Calculations on HfMo$_{3}$V$_{2}$ in Cmmm with DFT-PBEsol yield a polycrystalline longitudinal sound velocity of 5.213 km/s, a S-wave velocity of the polycrystalline material of 2.295 km/s and a Debye temperature Θ$_{D}$ from the average sound velocity of 311.2 K.

With DFT-PBEsol, we obtain for FePdPt$_{2}$ in P4/mmm (remark: not the ground state) a polycrystalline longitudinal sound velocity of 4.647 km/s, a S-wave velocity of the polycrystalline material of 2.352 km/s and a Debye temperature Θ$_{D}$ from the average sound velocity of 324.9 K.